First-principles data

- ordered BaZr0.5Hf0.5O3 (Fm-3m, No. 225): MACE-MPA-0+D3(BJ) (machine-learned potential) formation enthalpy -3.54 eV atom⁻¹
- Ga2CoZr6 (P-62m, No. 189): SevenNet-0 (machine-learned potential) formation enthalpy -0.41 eV atom⁻¹
- In3YN4 (Pm-3m, No. 221): WC formation enthalpy -0.50 eV atom⁻¹
- Cd2CaN2 (I4/mmm): MACE-MPA-0 (machine-learned potential) formation enthalpy 0.32 eV atom⁻¹
- PbGe7 (I-42m, No. 121): r²SCAN (remark: doubtful: it includes the strain energy of another functional's geometry) formation enthalpy 0.10 eV atom⁻¹
- ordered In0.5Al0.5As0.25Sb0.75 (Pmm2, No. 25): PBE formation enthalpy -0.17 eV atom⁻¹
- ordered SnS1.5Se0.5 (P2/m, No. 10): PBE+D3(BJ) formation enthalpy -0.50 eV atom⁻¹
- FePr2BaTe5 (I4/mcm, No. 140): PBE formation enthalpy -1.38 eV atom⁻¹